DFT results

Ca2 In1 N1 Pt1 (P4/mmm); PBEsol+SOC; density of states within about 0.2 eV of the Fermi level 0.661 states/eV per atom
O3 Se1 Si2 (C2); TM; formation energy -2.16 eV per atom